First-principles data

| formula | symmetry | method | result |
|---|---|---|---|
| trigonal Au3 I1 N1 Tl1 | P3m1, trigonal | PBEsol | volume 26.4 Å3/atom |
| monoclinic Ge3 O8 Zr1 | Cm, monoclinic | PW91 | computed direct band gap 2.653 eV |